First-principles data

## As4 C3 N3 Zr9 (#160)
r2SCAN results
density: 6.92 g/cm³
energy above competing phases: 175 meV/atom
cohesive energy: 6.50 eV/atom
states at Fermi level: 0.41 per eV per atom

## PbGd15O24 (P1)
r2SCAN results
volume: 15.8 Å³ per atom

## Sb1 Te2 (#156)
r2SCAN+D4 results
shear modulus: 17 GPa
Young's modulus: 42 GPa

## Br1 H2 I1 (#31)
r2SCAN+rVV10 results
bulk modulus: 7 GPa

## CsTa3W6Si18N36 (P-6m2)
r2SCAN results
volume: 13.5 Å³ per atom

## Cu2 O3 (#167)
r2SCAN+U results
volume: 9.4 Å³ per atom

## C2 Mo2 O2 W1 (#166)
r2SCAN results
density: 9.29 g/cm³
energy above competing phases: 43 meV/atom
cohesive energy: 6.69 eV/atom
states at Fermi level: 0.14 per eV per atom

## Ge5 La2 Th3 (#166)
r2SCAN results
net moment: 0.00 μB per atom

## Nb1 O4 Rh1(101) surface (#60)
r2SCAN results
surface energy: 1.38 J/m²

## Au8 F48 Ru1 Sb7 (#2)
r2SCAN+rVV10 results
shear modulus: 8 GPa
Young's modulus: 21 GPa

## Li3 Mg2 Ni2 (#166)
r2SCAN results
net moment: 0.00 μB per atom

## Au1 Cu6 O8 (#71)
r2SCAN results
largest atomic moment: 0.57 μB
magnetisation: 0.08 T
size of the spin polarisation at Fermi level: 47 %
lead of parallel spins over the best other order: -39 meV per magnetic atom

## As1 Si1 Ta1(001) surface (#129), slab: large
r2SCAN results
adsorption energy of H by r2SCAN: -0.10 eV

## Cs16W7O29 (Pm)
r2SCAN results
density: 4.98 g/cm³
energy above competing phases: 27 meV/atom
cohesive energy: 5.16 eV/atom

## Cr1 Ni24 O30 Zn5 (#12)
r2SCAN+U results
density: 6.76 g/cm³

## In2 P2 S5 Se3(001) surface (#3)
HSE06, as a correction to r2SCAN+rVV10 results
ionisation energy by HSE06 at the most stable face: 6.85 eV
electron affinity by HSE06: 4.10 eV